{"formula": "CaTiIrAl", "sg": "P4/nmm", "case": "-1% (110) biaxial strain", "xc": "r²SCAN", "cell length a [Å]": 4.624, "cell parameter along the c axis [Å]": 6.409, "ρ_calc [g cm⁻³]": 7.446, "mean nearest-neighbour (NN) spacing [Å]": 2.743, "minimum first-shell distance around Ti [Å]": 2.714, "distance from Ti to its farthest first-shell neighbor [Å]": 2.856}
{"formula": "ScPt7", "sg": "Fm-3m", "xc": "r²SCAN", "cell length a [Å]": 7.931, "ρ_calc [g cm⁻³]": 18.78, "mean nearest-neighbour (NN) spacing [Å]": 2.804}